DFT-r2SCAN predicts that Ga5Ho3O12 garnet (remark: 4f moments left out) has a magnetization M of 0.00 μ_B/atom. DFT-r2SCAN gives ReSi24Ta11 (space group C2) a magnetization M of 0.00 μ_B/atom. r2SCAN+D4 gives AlC3Ho3 (space group P3m1) (remark: 4f moments left out; the magnetic order is undecided) a magnetization M of 0.00 μ_B/atom. DFT-r2SCAN predicts that Cu2La3Pd3 (space group P-62m) has a magnetization M of 0.00 μ_B/atom. DFT-r2SCAN predicts that Au6Ga4La (space group P-6m2) has a magnetization M of 0.00 μ_B/atom. DFT-PBEsol predicts that AlCHf2 MAX phase has a magnetization M of 0.00 μ_B/atom. r2SCAN+rVV10 gives Rb2Ca(CO3)2 (space group R-3m) a magnetization M of 0.00 μ_B/atom. DFT-r2SCAN gives LaGd15Bi16O48 (space group R3) (remark: the magnetic order is undecided) a magnetization M of 0.09 μ_B/atom. r2SCANh gives RbSe3Tl (space group Cmc21) a magnetization M of 0.00 μ_B/atom. r2SCANh gives In3S6Sc (space group R3) a magnetization M of 0.00 μ_B/atom. DFT-r2SCAN gives Cu2Rh3Sb (space group P-3m1) a magnetization M of 0.00 μ_B/atom. r2SCANh predicts that Bi3Nb12O36Sb (space group Cm) has a magnetization M of 0.00 μ_B/atom. r2SCAN+rVV10 predicts that CTa2Zr (space group Cmmm) has a magnetization M of 0.00 μ_B/atom. DFT-r2SCAN predicts that double perovskite InO6OsSr2 has a magnetization M of 0.00 μ_B/atom. DFT-r2SCAN predicts that L12 HfPt3 (space group Pm-3m) has a magnetization M of 0.00 μ_B/atom. HSE06+D3 gives ordered InTe0.5Se0.5 (space group P-6m2) a magnetization M of 0.00 μ_B/atom.